HfZrSeS5 in #6, nanosheet, 2 layers thick by PBE+D3(BJ) -> energy of cleavage 0.40 J/m2
BiTe in P-3m1, In substituting for Bi (site 1 of 3), 1 in 18 by PBE+D3(BJ) -> substitution energy E_sub 0.02 eV
corundum-type indium oxide in #167, (0001) surface, film 7.3 angstroms in thickness by HSE06 -> calculated Eg 3.08 eV [measured: bulk In2O3 (corundum type, R-3c): band gap 3.0 eV (approximate)]
PbGeO3 (lead metagermanate) in #12, (001) surface, film 6.7 angstroms in thickness by PBEsol -> surface energy 0.33 J/m2
Ge2Sc2Se5 in #164, nanosheet, 2 layers thick by r2SCAN+rVV10 -> valence band maximum below the vacuum level 5.97 eV
Ba2AlNbO6 in P4/mmm, neutral O vacancy (next to 1 Al and 1 Nb), 30-atom cell, from the pure elements by AM05 (remark: doubtful: it includes the strain energy of another functional's geometry) -> E_f 5.49 eV
InF3 in R-3c, Sn substituting for In, 1 in 8 by PBEsol+D3 (remark: doubtful) -> total spin magnetic moment of the cell 0.407 Bohr magnetons, largest local magnetic moment (spin contribution) 0.117 Bohr magnetons
Sn3ZnO4 in #25, V(O)^{0} center (next to 4 Sn), relative to the pure elements, supercell of 32 atoms by PBE+D3(BJ) -> E_f 3.98 eV
ordered WS1.5Te0.5 in #156, V(S)^{0} center (site 2 of 3), cell size N_atoms = 24 by PBE+D3(BJ) -> mean radial displacement of the defect's first coordination shell (positive outward) -0.072 angstrom, max. displacement of host atoms 0.088 angstrom
Ga3P2Bi in #119, Ga(i)^{0} center, relative to the pure elements, supercell of 30 atoms by PBE -> E_f 1.48 eV
ordered Ga0.6Al0.4Sb in #44, (100) surface, film 4.3 angstroms in thickness by PBEsol -> surface energy 0.50 J/m2
SiO2 (silica), (0001)-oriented film, thickness ≈ 13 Å, S substituted for the outermost O by LDA -> valence band maximum below the vacuum level 7.13 eV
AlH3 (aluminum hydride) in #167, (11-20) surface, film 6.7 angstroms in thickness by PBEsol+D3(BJ) (remark: doubtful: it includes the strain energy of another functional's geometry) -> surface energy 0.87 J/m2
NaYAsBr in #123, V(Br)^{0} center, cell size N_atoms = 32 by PBEsol -> mean radial displacement of the defect's first coordination shell (positive outward) -0.063 angstrom, max. displacement of host atoms 0.130 angstrom
Ti5CN4 in #87 by SCAN -> DOS near EF (about ±0.4 eV) 0.361 states/eV per atom
BaSrTiSnO6 in I-4 by revPBE -> volume 13.8 Å³/atom